DFT results

formula; space group; system; functional; computed E_g [eV]
tetragonal HgCu2LaSi; I4mm; with the lattice vectors of LaZn2HgSi; HISS; 0.00
orthorhombic Al3BP3As; Pmm2; -; BEEF-vdW; 0.76
orthorhombic AlKH2; Cmcm; -; RS-DDH; 2.17
orthorhombic Zn3HgSeTe3; Pmm2; +3.38% [100]/[010] shear strain; DFT-PBEsol; 0.33
tetragonal CdAt2; P42/nmc; -; r2SCAN+D4+SOC; 0.81
InGa2AlP4; P-4m2; -; optB86b-vdW; 1.32
A15 SnMo3; Pm-3n; (110)-plane biaxial strain: +1.6%, cell clamped out of plane; hybrid DFT (HSE06); 0.00
rhombohedral Zn2CdBeS4; R3m; -; DSH; 3.41
trigonal HfLi2Br6; P-31m; -; r2SCAN+rVV10; 3.60
tetragonal Pt3Sc2Ca; P4/mmm; -; HSE12s+SOC; 0.00
NiCuSn4; P4/mmm; +3.6% shear strain between [110] and [001]; PBEsol+DMFT; 0.00
hexagonal NbNiP2; P63/mmc; -; HISS; 0.00
tetragonal CuRu2Mo; P4/mmm; -; DFT-PBEsol; 0.00
tetragonal Ga2AgCa3; P4/mmm; -; HSEsol; 0.00
orthorhombic ZnMg3Se4; Cmmm; -; hybrid DFT (HSE06); 1.26
ScInAlN3; P3m1; -; DFT (r2SCAN); 2.09